Simulation summary

Calculations on hexagonal AsPdRh [P$\bar{6}$2m] with r2SCAN yield a ΔE$_f$ of -0.5 eV per atom.